Calculated properties

Within HSE06 with PBEsol spin-orbit and vibrational shifts, Cu2O:Na (N_Na = 10^16 cm⁻³, T_growth = 1100 °C, anion share = 1) is found to have an acceptor ionization energy of 0.145 eV.